{"compound": "gas-phase reaction Se(NEt2)2 → SeH(NEt2) + EtN=CHMe", "method": "transition-state theory on ωB97M(2)//PBE0-D3(BJ)", "remark": "not checked against measurements", "log10[k∞(200 °C)/s⁻¹]": -9.6, "log10[k∞(300 °C)/s⁻¹]": -5.6, "log10[k∞(400 °C)/s⁻¹]": -2.7}
{"compound": "amorphous In-Ga oxide (In:Ga = 1:1)", "system": "O atom (bonded to 2 In and 1 Ga; 2.73 Å from the defect) at interstitial H (charge +1; as a hydroxyl; nearest metals In at 2.7 Å, In at 2.7 Å, Ga at 2.8 Å, In at 2.8 Å and In at 2.9 Å)", "method": "r²SCAN", "remark": "such values missed their lab check; a learned potential made the glass; includes a lasting rearrangement of the glass", "¹⁷O C_Q [MHz]": 5.11, "EFG asymmetry parameter η": 0.49}
{"compound": "gas-phase dissociation MoCl2(OEt) → MoCl2 + OEt", "method": "CCSD(T)//ωB97X-D3(BJ)", "remark": "not checked against measurements; a structure keeps a stray imaginary mode", "bond cleavage energy at 0 K [eV]": 3.98}
{"compound": "overlayer of CHC on Si-terminated HfSi(210) (b < c < a setting)", "system": "A = 1.07 nm²", "method": "RPBE//rev-vdW-DF2", "remark": "not checked against measurements; at best metastable in rev-vdW-DF2; a forced packing, past saturation", "average formation energy per adsorbate with respect to CH4 and H2 gases, 9.4 adsorbates/nm² [eV]": 4.49}
{"compound": "the gas-phase reaction HF + cyclo[OSiH2OSiH2OSiH2OSiH2] → HOSiH2OSiH2OSiH2OSiH2F", "system": "second reactant: a molecular model of a siloxane ring of four Si; surface modeled: silica", "method": "transition-state theory with Eckart tunneling on PBE0-D3(BJ)//ωB97X-D3(BJ)", "remark": "not checked against measurements", "common logarithm of the high-pressure limiting rate coefficient in cm³ molecule⁻¹ s⁻¹ at 100 °C": -22.4, "common logarithm of the high-pressure limiting rate coefficient in cm³ molecule⁻¹ s⁻¹ at 200 °C": -20.4, "common logarithm of the high-pressure limiting rate coefficient in cm³ molecule⁻¹ s⁻¹ at 300 °C": -19.1, "common logarithm of the high-pressure limiting rate coefficient in cm³ molecule⁻¹ s⁻¹ at 400 °C": -18.1}
{"compound": "bare Ru(0001) versus amorphous HfO2 with 6.7 OH per nm²", "system": "initial uptake of HfCl4 after the inhibitor 3-hexyne (100 Pa; a layer with a one-molecule gap in each cell wherever it stays), precursor at 10 Pa", "method": "transition-state theory on r2SCAN+rVV10 (no better than guessing on published processes)", "remark": "this method missed its lab check on sticking probabilities; first steps on ideal surfaces, not a film's selectivity; one patch of a glass that a learned potential made; the limits are for a further step that takes 1 s or no time; this approach missed its lab check on selectivity; uptake on HfO2 may be too high; uptake on Ru(0001) is rough", "lower limit of log_10[R_uptake(Ru(0001))/R_uptake(HfO2)] at 250 °C": -3.9, "lower limit of log_10[R_uptake(Ru(0001))/R_uptake(HfO2)] at 350 °C": -6.0, "upper bound of log_10(r_Ru(0001)/r_HfO2), r = uptake rate, at 250 °C": -1.3, "upper bound of log_10(r_Ru(0001)/r_HfO2), r = uptake rate, at 350 °C": -1.6}
{"compound": "(0001) surface of β-Si3N4 with 6.0 NH2 nm⁻² and 6.0 NH nm⁻²", "system": "etch step (*N)2(*NH)Si(NH2) + SF4(g) → (*N)2(*NH)SiF + SF3(NH2)(g) (SF4 replacing NH2), cell area 1.50 nm²", "method": "transition-state theory on ωB97M-V//r2SCAN+rVV10", "remark": "r2SCAN+rVV10 missed its lab check on barriers", "log10 r (r in s⁻¹ per free site) from the gas phase at 1 Torr, 25 °C": -17.3, "log10 r (r in s⁻¹ per free site) from the gas phase at 1 Torr, 250 °C": -10.0, "log10 r (r in s⁻¹ per free site) from the gas phase at 1 Torr, 600 °C": -5.9, "base-10 logarithm of the forward rate constant in s⁻¹ at 25 °C, with the adsorbed state as the initial state": -12.4, "base-10 logarithm of the forward rate constant in s⁻¹ at 250 °C, with the adsorbed state as the initial state": -2.2, "base-10 logarithm of the forward rate constant in s⁻¹ at 600 °C, with the adsorbed state as the initial state": 3.2}
{"compound": "gas-phase dissociation BHMeCl → BMeCl + H", "method": "B2GP-PLYP-D3(BJ)//ωB97X-D3(BJ)", "remark": "not checked against measurements", "bond cleavage energy at 0 K [eV]": 4.36}
{"compound": "gaseous SnMe2(SMe)", "system": "name: (methanethiolato)dimethyltin", "method": "ωB97M-V//ωB97X-D3(BJ)", "remark": "not checked against measurements", "adiabatic electron affinity [eV]": 2.04}
{"compound": "amorphous In-Ga-Zn oxide (In:Ga:Zn = 1:1:4)", "system": "O atom (bonded to 2 In and 2 Zn at 2.03 to 2.18 Å), defect-free, quenched sample 2", "method": "r²SCAN", "remark": "such values missed their lab check; a learned potential made the glass", "¹⁷O C_Q [MHz]": -2.14, "EFG asymmetry parameter η": 0.52}
{"compound": "Zn-substituted wurtzite Al0.75Sc0.25N, 18.8% on cation sites, with 6.25% of N sites vacant to compensate", "system": "no applied stress, one SQS realization with cell contents Al27Sc12Zn9N45", "method": "HSE06", "remark": "this method missed its lab check", "calculated VBM–CBM gap (counting any defect levels) [eV]": 2.35}
{"compound": "Si–O bond cleavage in Si(OSiH3)2(OH)-OSiH3 (a cluster model of SiO2) by aqueous NH2OH attacking through its O atom", "system": "1 M etchant, 3 more waters treated explicitly, associative channel", "method": "PBE0-D3(BJ)/SMD//B3LYP-D4", "remark": "this method missed its lab check; the change with temperature is unreliable", "per-bond log10 TST rate (rate in s⁻¹) for 1 M etchant at T = 80 °C": -2.2}